Simulation summary

When Na on Zn's site next to a vacancy of O in wurtzite ZnO (P63mc) (charge 0, spin 1/2, about Cs symmetry, nucleus: Zn with 3 O at 1.93 Å, 3.36 Å from the atom with the most spin) is calculated with DD-PBE0 on HSE06 geometries (remark: this charge is never the stable one; the isotropic part lacks core polarization), the isotropic part of the zinc-67 hyperfine coupling is 65.5 MHz and the ⁶⁷Zn anisotropic hyperfine constant b (A∥ = a + 2b) is 5.82 MHz.